tetragonal Pd2PtSc (P4/mmm)
functional: MN12-SX
computed electronic band gap: 0.00 eV

tetragonal Ta8N (P4_2/mnm)
functional: HSE06
computed electronic band gap: 0.00 eV

trigonal HgPbSe2 (P3m1)
functional: RPA@r2SCAN
formation energy per atom: -0.37 eV per atom

tetragonal CrTa8 (I4/mmm)
functional: PBEsol
remark: without LO-TO splitting
highest Γ-point phonon frequency: 196 1/cm

cubic ZrTlAg3S4 (P-43m), same cell size and shape as Ag3TlTiS4
functional: BEEF-vdW
hole conductivity effective mass (directional harmonic mean): 0.859 m0
elastic stiffness coefficient c11: 58.06 GPa
elastic stiffness coefficient c12: 26.85 GPa
elastic stiffness coefficient c44: -1.38 GPa

Ag2CdZn3Ga2S8 (P1), +3% uniaxial strain along [010], other dimensions held
functional: HSEsol
computed direct gap E_g,dir: 2.447 eV

rhombohedral Ag6AsPO8 (R3), biaxially strained by -3% in the (10-10) plane
functional: CHGNet 0.3.0 (machine-learned potential)
energy difference ΔE with respect to the unstrained lattice: 0.309 meV per atom
mean in-plane normal stress in the tension-positive convention: -0.421 GPa

trigonal Pd2CeMgP2 (P-3m1)
functional: LDA
atomic volume: 16.5 A^3/atom